Simulation summary

corundum (aluminum oxide), point defect Y(Al), charge +1, spin 1/2, about C1 symmetry, nucleus: Al with 5 O at 1.79 to 2.00 Å, 2.34 Å from the atom with the most spin; r2SCAN on HSE06 geometries (remark: the sign means little, as η is near 1); quadrupole coupling constant C_Q(²⁷Al): -6.65 MHz
wurtzite AlN (P63mc), interstitial H next to interstitial H, charge -1, spin 1/2, about C3v symmetry, nucleus: Al with 4 N at 1.87 to 1.90 Å, 3.67 Å from the atom with the most spin, mean of 3 alike; DD-PBE0 on HSE06 geometries (remark: this charge is never the stable one); quadrupole coupling constant C_Q(²⁷Al): -1.31 MHz; net unpaired spin inside the atomic Voronoi polyhedron: 0.003 electrons